Calculated properties

Calculations on KNa2GaO3 [Pnma] with r2SCANh yield a net magnetic moment μ of 0.00 μB/atom.